Calculated properties

Formula  Case  Theory  Remark  Segregation energy from the same sort of site in bulk CuAl2 (negative if bound) (most stable site) [eV]
Zn substituted on the Cu site at the (211) twin boundary in CuAl2 (θ phase)  solute coverage 1.36 atoms/nm²  r²SCAN  not checked against measurements; may include another fault beside the boundary  -0.19